Q: What does hybrid DFT (HSE06) give for H4Li2Mg in I4/mmm?
A: The calculated smallest valence-to-conduction band gap at the same k-point is 5.220 eV.

Q: What does hybrid DFT (HSE06) give for BaCaMoO6Sr in F-43m?
A: The calculated smallest valence-to-conduction band gap at the same k-point is 3.574 eV.

Q: What does hybrid DFT (HSE06) give for CaO6SnTe in P312?
A: The calculated smallest valence-to-conduction band gap at the same k-point is 4.819 eV.

Task: estimate the hybrid DFT (HSE06) result for Al2Se3 in R-3c.
Answer: calculated smallest valence-to-conduction band gap at the same k-point 2.330 eV
As measured, Al2Se3 (defect wurtzite, P63mc) has a band gap of 3.1 eV (300 K).